First-principles data

| Compound | Space group | System | Theory | Theoretical energy band gap [eV] |
|---|---|---|---|---|
| Fe3Co4Sn2 | P-3m1, #164 | fixed Fe3Co4Ge2 cell | LDA | 0.00 |
| AuAsSe | P2_1/m, #11 | under 6 GPa pressure | HSE06 | 0.00 |